Simulation summary

* ReLa2O5 (#87): r²SCAN incompressibility 145 GPa
* CuZn4Sn3P16O48 (P1): r²SCAN incompressibility 39 GPa
* In2Cd2O5 (#46): r²SCAN incompressibility 132 GPa
* Cu2Sc7Te2 (#44): r²SCAN incompressibility 74 GPa
* CrIr5 (Cmmm): r²SCAN incompressibility 327 GPa
* TaFeSi (Pnma), no spin: r²SCAN incompressibility 251 GPa
* Lu24Cu7MoO48 (P1): r²SCAN+U incompressibility 154 GPa
* CdAsP (#33): r²SCAN incompressibility 55 GPa